Simulation summary

| crystal | case | functional | remark | result |
|---|---|---|---|---|
| the reaction CH3CO* → CH3* + CO* on Rh(111) precovered with 11.9 O per nm² | 1.01 nm² cell | harmonic transition-state theory on RPBE//rev-vdW-DF2 | - | log10 of the rate constant of the forward reaction in s⁻¹ at 200 °C -1.5; log10 of the rate constant of the forward reaction in s⁻¹ at 300 °C 1.0; log10 of the rate constant of the forward reaction in s⁻¹ at 400 °C 2.8; log10 of the reverse reaction rate per site in s⁻¹ at unit coverages and 300 °C -3.3 |
| the reaction RuCl2(CO)3* → RuCl(CO)3* + Cl* on Al-terminated RuAl(100) precovered with 13.0 H per nm² | 1.07 nm² cell | harmonic transition-state theory on rev-vdW-DF2 | this method missed its lab check on clean surfaces' barriers; the layer rearranges into a higher form than its reference, and a lower one may exist; it may split as it lands; may be too fast, as any rise to the separated fragments isn't counted | log10 of the rate constant of the forward reaction in s⁻¹ at 200 °C 10.1; log10 of the rate constant of the forward reaction in s⁻¹ at 300 °C 10.5; log10 of the rate constant of the forward reaction in s⁻¹ at 400 °C 10.8 |
| Ni(PF3)3_ad → Ni(PF3)2_ad + PF3_ad on NiSi(010) (Ni/Si-term., b < a < c) | - | harmonic transition-state theory on optB88-vdW//rev-vdW-DF2 | the same calculation in rev-vdW-DF2 missed its lab check on barriers; the surface itself rearranges | log10 of the rate constant of the forward reaction in s⁻¹ at 200 °C 10.1; log10 of the rate constant of the forward reaction in s⁻¹ at 300 °C 10.4; log10 of the rate constant of the forward reaction in s⁻¹ at 400 °C 10.7 |
| bond scission of adsorbed CCCHCHCO that gives CCHCHCC* and O* on iridium (100) | - | harmonic transition-state theory on r²SCAN+rVV10//rev-vdW-DF2 | the same calculation in rev-vdW-DF2 missed its lab check on barriers | log10 of the rate constant of the forward reaction in s⁻¹ at 200 °C 4.6; log10 of the rate constant of the forward reaction in s⁻¹ at 300 °C 5.9; log10 of the rate constant of the forward reaction in s⁻¹ at 400 °C 6.9; log10 of the reverse reaction rate per site in s⁻¹ at unit coverages and 300 °C 7.0 |